Calculated properties

| compound | space group | system | theory | remark | result |
|---|---|---|---|---|---|
| lanthanum titanium trioxide (LaTiO3) | R-3c | neutral vacant oxygen site, 30-atom cell | HSE06 | - | D(E) averaged from about 0.4 eV below to about 0.4 eV above E_F 0.335 states/eV per atom |
| ErPd2Sn | - | (110) slab, about 9 Å thick, with Li for the outermost Er | r2SCAN | - | work function 3.86 eV |
| CdSnZn2Te4 | C2/m | (100) surface plane, 13.7 Å film | PET-OMat-S (machine-learned potential) | - | specific surface energy 0.11 J/m^2 |
| MoVS3Se | Pmm2 | neutral molybdenum-on-vanadium antisite (next to 2 S and 4 Se), 24-atom cell | HSE06+D3(BJ) | doubtful: the cells may be in different spin or electronic states, so their differences needn't come from the stated change | D(E) averaged from about 0.4 eV below to about 0.4 eV above E_F 0.283 states/eV per atom |
| filled skutterudite ThFe4P12 | - | neutral iron-on-phosphorus antisite, 34-atom cell | PBEsol+U | - | total spin magnetic moment of the cell 3 Bohr magnetons; largest single-site spin moment (m_max) 2.911 Bohr magnetons |
| Ta4Mo | - | (001) film, about 8 Å thick ({100} on the underlying cubic axes), with V for the outermost Ta | PBEsol | - | mean nearest-neighbor separation 2.657 Å; geometric thickness (center to center of the outermost atoms) 5.771 Å; distance from a substituent to the closest unsubstituted atom of the slab 2.625 Å |
| Mg2RhBiO6 | R3 | neutral interstitial bismuth, 40-atom cell, from the pure elements | r2SCAN | - | ΔE_f 2.13 eV |
| CsScCdCl6 | P312 | (11-20) surface plane, 13.3 Å film | r2SCAN | - | specific surface energy 0.19 J/m^2 |